Calculated properties

Crystal	Space group	System	Method	DOS near EF (about ±0.4 eV) [states/eV per atom]
NbWS4	P-6m2, no. 187	Nb_W^{×} defect, 24-atom cell	GFN1-xTB (tight binding)	0.692